First-principles data

PBEsol run on wurtzite GaN with 16.7% Mg and 16.7% Zr on the cation sublattice, stress-free, one quasi-random Ga32Mg8Zr8N48 cell, single domain (remark: not checked against measurements) finished: elastic constant C11 = 266 GPa, elastic constant C12 = 126 GPa, elastic constant C13 = 107 GPa, elastic constant C33 = 230 GPa, elastic constant C44 = 72 GPa
LDA run on wurtzite Al0.75Sc0.25N doped with 16.7% Ga on the cation sites, (0001) film at 0% biaxial strain, one quasi-random Al28Sc12Ga8N48 cell, single domain (remark: not checked against measurements) finished: elastic constant C11 = 321 GPa, elastic constant C12 = 153 GPa, elastic constant C13 = 133 GPa, elastic constant C33 = 247 GPa, elastic constant C44 = 96 GPa
HSE06 run on hexagonal wurtzite Al0.67Sc0.33N with a cation-site Zn fraction of 8.33% and an anion-site O fraction of 8.33%, stress-free, one quasi-random Al28Sc16Zn4N44O4 cell, single domain (remark: not checked against measurements) finished: elastic constant C11 = 301 GPa, elastic constant C12 = 153 GPa, elastic constant C13 = 128 GPa, elastic constant C33 = 181 GPa, elastic constant C44 = 102 GPa
r2SCAN+rVV10 run on wurtzite AlN with 12.5% Zn and 4.17% W on the cation sublattice, stress-free, one quasi-random Al40Zn6W2N48 cell, single domain (remark: not checked against measurements) finished: elastic constant C11 = 363 GPa, elastic constant C12 = 137 GPa, elastic constant C13 = 110 GPa, elastic constant C33 = 324 GPa, elastic constant C44 = 104 GPa